{"compound": "surface reaction Ru(CH3CH(CH2)CH3)Cl(CO)3(ads) → RuCl(CO)3(ads) + CH3CH(CH2)CH3(ads) on RuAl(110) with mixed Al/Ru termination", "method": "RPBE//rev-vdW-DF2", "remark": "a ligand is bound by another atom than usual; only an estimate, as no saddle converged", "transition-state energy relative to the adsorbed reactant [eV]": 1.90}
{"compound": "reaction AlH(CH3)2* → AlH(CH3)* + CH3* on Al/Ni-terminated NiAl(110) precovered with 2.4 dmap per nm²", "system": "1.64 nm² cell, dmap: 1-dimethylamino-2-propoxide", "method": "rev-vdW-DF2", "remark": "this method missed its lab check on clean surfaces' barriers; the layer rearranges into a higher form than its reference, and a lower one may exist; an adsorbed state may be short-lived; the layer has a lower arrangement that the search missed", "transition-state energy relative to the adsorbed reactant [eV]": 0.76}
{"compound": "reaction Al(C2H5)2(EtCp)* → Al(C2H5)(EtCp)* + C2H5* on Al/Co-terminated CoAl(110)", "method": "r2SCAN+rVV10//rev-vdW-DF2", "remark": "the same calculation in rev-vdW-DF2 missed its lab check; an adsorbate's ring lies on the surface, and has nearly left its metal; the slab's lower magnetic state isn't used", "transition-state energy relative to the adsorbed reactant [eV]": 0.03}
{"compound": "reaction SiH2Cl2* → SiH2Cl* + Cl* on Si-terminated PtSi(011) (axes b < a < c) precovered with 6.3 Cl per nm²", "system": "1.58 nm² surface supercell", "method": "RPBE//rev-vdW-DF2", "remark": "the surface itself rearranges; the barrier may be too high, as the path starts above the reactants' lowest state; the layer rearranges into a higher form than its reference, and a lower one may exist; the reactant is unbound in this method, so this means little", "transition-state energy relative to the adsorbed reactant [eV]": 3.28}
{"compound": "surface reaction BH3_ads → BH2_ads + H_ads on Rh(111) with 11.9 × 10¹⁴ cm⁻² of preadsorbed F", "system": "1.01 nm² surface supercell", "method": "optB88-vdW//rev-vdW-DF2", "remark": "the same calculation in rev-vdW-DF2 missed its lab check on clean surfaces' barriers", "transition-state energy relative to the adsorbed reactant [eV]": 0.37, "transition-state energy relative to the separately adsorbed products [eV]": 0.14, "transition-state energy relative to that on the clean surface, both referenced to the gas phase [eV]": 1.85}
{"compound": "the reaction CH3I* → CH3* + I* on Si-terminated HfSi(210) (axes b < c < a)", "method": "r2SCAN+rVV10//rev-vdW-DF2", "remark": "the same calculation in rev-vdW-DF2 missed its lab check", "transition-state energy relative to the adsorbed reactant [eV]": 0.70, "energy of the activated complex relative to the reactant in the gas phase [eV]": -0.35}
{"compound": "the reaction Al(CH3)2ClI* → Al(CH3)ClI* + CH3* on Al/Cu-terminated η2-CuAl(001) (axes b < c < a)", "method": "r2SCAN+rVV10//rev-vdW-DF2", "remark": "the same calculation in rev-vdW-DF2 missed its lab check", "transition-state energy relative to the adsorbed reactant [eV]": 0.90}
{"compound": "the reaction Mo((CH3)3CN)2(N(CH3)2)2* → Mo((CH3)3CN)2(N(CH3)2)* + N(CH3)2* on Mo(110) precovered with 4.6 CO per nm²", "system": "1.75 nm² cell", "method": "optB88-vdW//rev-vdW-DF2", "remark": "the same calculation in rev-vdW-DF2 missed its lab check on clean surfaces' barriers", "transition-state energy relative to the adsorbed reactant [eV]": 0.65, "transition-state energy relative to that on the clean surface, both referenced to the gas phase [eV]": -0.34}
{"compound": "decomposition of adsorbed SiHN(CH3)2 to adsorbed N(CH3)2 and adsorbed SiH on Co/Si-terminated CoSi2(110)", "method": "optB88-vdW//rev-vdW-DF2", "remark": "the same calculation in rev-vdW-DF2 missed its lab check", "transition-state energy relative to the adsorbed reactant [eV]": 0.58}
{"compound": "the reaction (CH3)3CNH2* → CH3C(CH2)(CH3)NH2* + H* on Ir(111) precovered with 3.1 acac per nm²", "system": "1.61 nm² cell, acac: acetylacetonate", "method": "rev-vdW-DF2", "remark": "this method missed its lab check on clean surfaces' barriers; the layer rearranges into a higher form than its reference, and a lower one may exist; the layer has a lower arrangement that the search missed; the search may have missed a lower arrangement of the layer", "transition-state energy relative to the adsorbed reactant [eV]": 0.66}
{"compound": "elementary step SiH3CH3* → CH3* + SiH3* over the Si termination of Mo3Si(110) in the presence of preadsorbed fluorine (17.7 atoms/nm²)", "system": "1.35 nm² surface supercell", "method": "RPBE//rev-vdW-DF2", "remark": "the surface itself rearranges; the layer rearranges into a higher form than its reference, and a lower one may exist; only an estimate, as no saddle converged; the reactant is unbound in this method, so this means little", "transition-state energy relative to the adsorbed reactant [eV]": 4.56}
{"compound": "reaction (Cp)* → cyclo[CCHCHCHCH]* + H* on Ni-terminated δ-Ni2Si(100) (axes b < a < c) precovered with 15.3 Si per nm²", "system": "1.05 nm² surface supercell", "method": "rev-vdW-DF2", "remark": "this method missed its lab check on clean surfaces' barriers; the surface itself rearranges; the barrier may be too high, as the path starts above the reactants' lowest state", "transition-state energy relative to the adsorbed reactant [eV]": 1.48}